Task: estimate the DFT (PBEsol) result for Hf2ZrRhAu2Al3(010) (Amm2) (5.8 Å thick).
Answer: density of states within about 0.2 eV of the Fermi level 0.835 states/eV per atom

Q: What does DFT (r2SCAN) give for Sc2AsS (R-3m)?
A: The density of states within about 0.2 eV of the Fermi level is 0.376 states/eV per atom and the mean Fermi velocity is 6.217 10⁵ m/s.

Q: What does DFT (r2SCAN) give for a (010) slab of Cu3GeO4 (slab thickness of about 11 Å, indexed in the ordered cell, O atoms nearest the surface replaced with S)?
A: The density of states within about 0.2 eV of the Fermi level is 0.281 states/eV per atom, the spin polarisation near the Fermi level is -41.52 % and the largest spin moment on one atom is 0.326 μB.

Task: estimate the hybrid DFT (HSE06) result for RhSb(001) (Pnma) (15.8 Å thick).
Answer: density of states within about 0.2 eV of the Fermi level 0.295 states/eV per atom

Task: estimate the DFT (r2SCAN) result for Sc5SiTe4(100) (I4/m) (9.1 Å thick).
Answer: density of states within about 0.2 eV of the Fermi level 0.594 states/eV per atom

Task: estimate the DFT-LDA result for the (100) surface of Sc2Zn2Sn (P4/mbm) (13.6 Å film).
Answer: density of states within about 0.2 eV of the Fermi level 0.724 states/eV per atom

Q: What does r²SCAN+rVV10 give for NdRu2Ge2(100) (I4/mmm) (4.2 Å thick)?
A: The density of states within about 0.2 eV of the Fermi level is 1.030 states/eV per atom.

Q: What does r²SCAN+rVV10+SOC give for Hf2ZrIrN(110) (Cmcm) (12.4 Å thick)?
A: The density of states within about 0.2 eV of the Fermi level is 0.585 states/eV per atom.

Q: What does DFT (PBEsol) give for a (110) film of Ir5CoAl4 (about 8 Å thick, with Cu for the outermost Co)?
A: The density of states within about 0.2 eV of the Fermi level is 0.669 states/eV per atom, the spin polarisation near the Fermi level is -10.13 % and the largest spin moment on one atom is 1.844 μB.

Task: estimate the DFT (PBEsol) result for Sc2O (P-3m1).
Answer: density of states within about 0.2 eV of the Fermi level 0.886 states/eV per atom and mean Fermi velocity 2.459 10⁵ m/s

Q: What does DFT (PBEsol) give for Ta4WRu(110) (P4/mmm) (6.8 Å thick)?
A: The density of states within about 0.2 eV of the Fermi level is 1.091 states/eV per atom.

Q: What does r²SCAN+SOC give for PtAuCuIn(100) (I-4m2) (6.0 Å thick) (remark: doubtful)?
A: The density of states within about 0.2 eV of the Fermi level is 0.438 states/eV per atom.

Q: What does DFT (r2SCAN) give for a (110) film of Zr2AsN (about 8 Å thick ({100} on the underlying cubic axes), with P for the outermost As) (remark: doubtful)?
A: The density of states within about 0.2 eV of the Fermi level is 0.488 states/eV per atom.

Task: estimate the hybrid DFT (HSE06) result for YPtAg(010) (Cmcm) (14.3 Å thick).
Answer: density of states within about 0.2 eV of the Fermi level 0.379 states/eV per atom

Q: What does hybrid DFT (HSE06) give for Ir4Rh5(100) (I4/mmm) (8.1 Å thick)?
A: The density of states within about 0.2 eV of the Fermi level is 0.836 states/eV per atom.

Q: What does hybrid DFT (HSE06) give for the (100) surface of RhSn4 (P4/nbm) (12.6 Å film)?
A: The density of states within about 0.2 eV of the Fermi level is 0.397 states/eV per atom.

Q: What does WC give for NbAu2Zn3(101) (P4/mmm) (8.3 Å thick) (remark: doubtful)?
A: The density of states within about 0.2 eV of the Fermi level is 0.515 states/eV per atom.

Q: What does r²SCAN+rVV10+SOC give for NbPt2(110) (I4/mmm) (11.9 Å thick)?
A: The density of states within about 0.2 eV of the Fermi level is 0.531 states/eV per atom.

Q: What does DFT (r2SCAN) give for Ni5Ga4Al (P4/mmm)?
A: The density of states within about 0.2 eV of the Fermi level is 0.391 states/eV per atom.

Q: What does hybrid DFT (HSE06) give for a (110) slab of PdNiCu4 (t ≈ 9 Å, outermost Cu atoms replaced with Zn) (remark: doubtful)?
A: The density of states within about 0.2 eV of the Fermi level is 0.216 states/eV per atom.

Task: estimate the HSE12 result for Au2Zn2Al (Cmc21).
Answer: density of states within about 0.2 eV of the Fermi level 0.169 states/eV per atom

Task: estimate the rMS-RPBEl result for LaSc2Ga2 (I4/mmm).
Answer: density of states within about 0.2 eV of the Fermi level 0.778 states/eV per atom

Q: What does DFT (PBEsol) give for Ti6CSb2 (Fm-3m)?
A: The density of states within about 0.2 eV of the Fermi level is 0.989 states/eV per atom.

Task: estimate the DFT-LDA result for a (10-11) film of IrRh2In4 (about 8 Å thick (on the ordered crystal's own axes), with Pb for the outermost In).
Answer: density of states within about 0.2 eV of the Fermi level 0.608 states/eV per atom

Task: estimate the hybrid DFT (HSE06) result for the (100) surface of CaAg2GeSi (I4mm) (4.3 Å film).
Answer: density of states within about 0.2 eV of the Fermi level 0.406 states/eV per atom

Q: What does DFT (PBEsol) give for Nb2W8Mo(001) (C2/m) (20.5 Å thick)?
A: The density of states within about 0.2 eV of the Fermi level is 0.613 states/eV per atom.

Task: estimate the BLYP result for PdAu3Cu2In3(10-10) (P-62m) (19.8 Å thick) (remark: doubtful).
Answer: density of states within about 0.2 eV of the Fermi level 0.325 states/eV per atom

Task: estimate the DFT (r2SCAN) result for the (110) surface of MgPtIn (F-43m) (11.1 Å film).
Answer: density of states within about 0.2 eV of the Fermi level 0.468 states/eV per atom

Q: What does DFT (r2SCAN) give for Ag5Sn (Cmmm)?
A: The density of states within about 0.2 eV of the Fermi level is 0.281 states/eV per atom.

Q: What does N12 give for a (10-10) slab of LaRuZn (roughly 12 angstroms thick, using the ordered phase's crystallographic axes)?
A: The density of states within about 0.2 eV of the Fermi level is 0.588 states/eV per atom.

Q: What does hybrid DFT (HSE06) give for V10Mn(001) (C2/m) (9.7 Å thick)?
A: The density of states within about 0.2 eV of the Fermi level is 0.892 states/eV per atom.

Task: estimate the DFT (r2SCAN) result for Ca2MgNi2(100) (Immm) (8.3 Å thick).
Answer: density of states within about 0.2 eV of the Fermi level 0.595 states/eV per atom